First-principles data

DFT (PBEsol) run on RbLiMgS2 (space group I-4m2) (remark: doubtful) finished: VRH Poisson's ratio = 0.263
DFT (PBEsol) run on orthorhombic Si5C3 (space group Amm2), at 16 gigapascals finished: computed bandgap = 0.0 eV
r²SCAN+D3(BJ) run on hexagonal Li2Ba2PAs (space group P-6m2) finished: hole effective mass mh* harmonically averaged over directions = 0.354 m0
RPA@r²SCAN run on tetragonal In2AsN (space group P4/mmm) (remark: doubtful: the cell and its end members may not have kept one structure) finished: ΔE_mix vs. Fm-3m InN and Fm-3m InAs = 478.3 meV per atom
PET-MAD-S 1.6 (machine-learned potential) run on tetragonal CaPbTe2 (space group P4/mmm) finished: G_VRH = 23.09 GPa, VRH Young's modulus = 58.21 GPa, c11 = 72.06 GPa, c12 = 40.29 GPa, c13 = 11.15 GPa, c33 = 95.79 GPa
HLE17 run on tetragonal Ba2MgS2Br2 (space group I4/mmm) finished: hole effective mass mh* harmonically averaged over directions = 0.963 m0
HISS+SOC run on tetragonal PtNiAgAl3 (space group P4mm) finished: density of states within about 0.4 eV of the Fermi energy = 0.238 states/eV per atom
MN15 run on tetragonal AgCd2AlSe4 (space group I-42m) finished: computed minimum vertical band gap = 3.076 eV
PBEsol0 run on tetragonal CsRbCd2As2 (space group P4mm) finished: computed bandgap = 1.3 eV
DFT (PBEsol) run on ZnGeO3 ilmenite, biaxially strained by -1.2% in the (0001) plane finished: computed minimum vertical band gap = 2.673 eV
DFT (r2SCAN) run on hexagonal Lu4SnC2Sb (space group P-6m2) finished: density of states within about 0.2 eV of the Fermi energy = 0.272 states/eV per atom
MACE-MPA-0 (machine-learned potential) run on tetragonal Hf4Cr (space group I4/m) (remark: without LO-TO splitting) finished: top zone-centre optical mode = 161 cm-1
r²SCAN+rVV10+SOC run on orthorhombic HfTi2V6Mn3 (space group Immm), biaxially strained by -1.2% in the (001) plane finished: density of states within about 0.4 eV of the Fermi energy = 0.976 states/eV per atom
DFT (PBEsol) run on tetragonal Zr4Ru (space group I4/m) finished: c33 = 210.9 GPa, c44 = 49.17 GPa, VRH Poisson's ratio = 0.320, polycrystalline P-wave velocity = 4.877 km/s, shear sound speed (polycrystalline) = 2.507 km/s, θD from elastic constants = 308.3 K
DFT (r2SCAN) run on AuAl3As2Se2 (space group P-4m2) finished: ρ = 5.149 g/cm3, mean nearest-neighbour distance = 2.461 Å, length of lattice vector a = 4.005 Å, unit cell dimension c = 11.78 Å, average of the 4 shortest interatomic distances from the Au site = 2.612 Å
hybrid DFT (HSE06) run on tetragonal Ti4ZrC4 (space group I4/m) (remark: without LO-TO splitting) finished: top zone-centre optical mode = 664 cm-1